{"formula": "ordered PdTe0.25Se0.75S", "sg": "P1", "xc": "PBEsol", "energy of mixing ΔE_mix (reference states: PdSeS and PdTeS, both in space group Pca21) [meV/atom]": 6.126}